BaLaTe4 (C2/m) by r2SCAN+rVV10 → bulk modulus 37 GPa
CoSbTe (P2/m) by r2SCAN+rVV10 → bulk modulus 101 GPa
Ca2Pt3Sn5 (Pnma) by DFT (r2SCAN) → bulk modulus 92 GPa
ordered ZnGe0.5Si0.5N2 (P21) by r2SCAN+rVV10 → bulk modulus 204 GPa